formula & symmetry & functional & logarithmic volume derivative of the magnetic moment & modulus of hydrostatic compression [GPa] \\
\hline
Zr2V3Ge4 & Pnma, #62 & r²SCAN & 9.66 & 135 \\
HfFeSb & P-62m & r²SCAN & 1.30 & 127 \\
MnNi2CuN & P4/mmm, #123 & r²SCAN & 0.64 & 189 \\
Y2Co4Ge3P & P4mm, #99 & r²SCAN & 2.85 & 140 \\
Fe6Zn2CN & C2/m, #12 & r²SCAN & 0.87 & 163 \\
Ca5Au2Bi & I4/mcm, #140 & r²SCAN & -1.14 & 36.0 \\
NbMn2 & Fd-3m, #227 & r²SCAN & 1.67 & 103 \\
LaTi2Zn9 & R-3m, #166 & r²SCAN & 0.60 & 96.6 \\
W3FeB4 & Pmm2, #25 & r²SCAN & 1.48 & 321 \\
Ba6SrCa8 & R-3, #148 & r²SCAN & 0.26 & 11.6 \\
V5Ga3 & I4/mcm, #140 & r²SCAN & 3.57 & 131 \\
NiPd6Cu2 & Fmmm & r²SCAN & 0.23 & 177 \\